First-principles data

L11 NiCu [R-3m] was studied in optB88-vdW, where its Fermi-surface average of v_F equals 3.574 10⁵ m/s.